First-principles data

r2SCAN on HSE06 geometries run on ferroelectric orthorhombic hafnium oxide, N-N pair (N_O–N_O), charge +1, spin 1/2, on the O site with 3 Hf at a mean 2.10 Å and the O site with 3 Hf at a mean 2.10 Å, about C1 symmetry (remark: the electron may be partly the host's own) finished: total spin population on the Hf atoms = 0.07 electrons, total spin population on the N atoms = 0.84 electrons, total spin population on the O atoms = 0.09 electrons
r²SCAN run on baddeleyite (zirconia), Ta-Ca pair (Ta_Zr–Ca_Zr), in its lowest form at each charge (remark: not checked against measurements) finished: relaxation volume in charge state -1 with the Fermi level at the valence band maximum = 4.0 Å³, relaxation volume in charge state -1 with the Fermi level at the conduction band minimum = 3.8 Å³, sensitivity of the defect formation energy to biaxial tensile strain in the (001) plane, charge state -1, electron chemical potential at the VBM = -76 meV/%, first derivative of the defect formation energy with respect to tensile strain, [100] uniaxial stress, q = -1, Fermi level pinned at the top of the valence band = -55 meV/%
r2SCAN + T-matrix and Boltzmann transport run on carbon (C) (Fd-3m, cubic), interstitial F atom, charge -1, no free-carrier scattering, 1e20 defects/cm³, 300 K, relaxation-time approximation (remark: this method missed its lab check on dopants that give free carriers; may not be converged in the phonon mesh; rough, as an atom is too loosely held to be harmonic) finished: phonon frequency at 50% cumulative lattice thermal conductivity = 9.7 THz, Λ_ph at 50% cumulative κ_ph = 570 nm
r²SCAN run on cubic Y2O3 (Ia-3), N on O's site next to Si on Y's site, charge +1, C1 symmetry, local vibrational mode: the 4th highest of 5 finished: proportion of the vibrational mode's kinetic energy localised on the nitrogen of the defect = 0.38, proportion of the vibrational mode's kinetic energy carried by an O neighbour 1.69 Å away from the Si of the defect (greatest share of 3 such neighbours) = 0.34, proportion of the vibrational mode's kinetic energy localised on the silicon of the defect = 0.11, kinetic energy distribution (KED) fraction for the 2nd most contributing of 3 O atoms located 1.69 Å from the defect Si = 0.08, KE(O)/KE(mode) for O at 1.69 Å from defect Si (3rd highest ratio of 3 such atoms) = 0.04, angle between ⟨111⟩ and the displacement of the defect N atom = 3 degrees
RPBE//r2SCAN+rVV10 run on low-cristobalite SiO2(101) carrying 4.9 single (Q³) SiOH groups per 100 Å², reaction O-SiH(NMe2)2* + NH3 → O-Si(NH2)(NMe2)2* + H2 (co-reactant's ligand exchange; following O-H* + SiH(NMe2)3 → O-SiH(NMe2)2* + HNMe2; the grafted Si is bonded to one O of the surface), 1.63 nm² cell (remark: not checked against measurements; includes a rearrangement after desorption) finished: desorption energy E_des of the gaseous product = -0.84 eV
LAK on r2SCAN geometries run on Se-doped SiGe (F-43m, 6.25% of Ge sites substituted, 1.5×10²¹ cm⁻³), ordered alloy, periodic array of neutral dopants, at the undoped r2SCAN lattice, no spin-orbit coupling (remark: not checked against measurements; its carriers are neither clearly free nor bound) finished: doping-induced valence band edge shift (aligned at the host cores) = -0.185 eV, unfolded weight at the valence band edge E_v = 95 %, VBM weight on Se = 3.2 %
r²SCAN run on 2H-tungsten diselenide, substitutional Re impurity at the W site, net spin 1 μB at charge 0 and 0 μB at charge -1 (remark: one charge would lose its carrier to a band; such values missed their lab check) finished: ΔE_rel at q = 0, initial geometry q = -1 = 0.14 eV, Huang–Rhys factor S for relaxation in charge state 0 from the geometry of charge state -1 = 11, effective phonon energy ħΩ in charge state 0, along the 0/-1 configuration coordinate = 13 meV, effective phonon energy ħΩ in charge state -1, along the 0/-1 configuration coordinate = 13 meV, luminescence band width at 0 K for capture of a hole by the defect with charge -1 = 0.11 eV
r2SCAN on HSE06 geometries run on 2H-aluminum nitride, H-Y pair (H_i–Y_Al), charge 0, spin 1/2, about Cs symmetry, nucleus: N with 3 Al at 1.87 Å and 1 Y at 2.22 Å, 2.28 Å from the atom with the most spin (remark: this charge is never the stable one) finished: e²Qq/h (¹⁴N) = -1.02 MHz, spin-up minus spin-down electron count in the atom's Voronoi cell = 0.041 electrons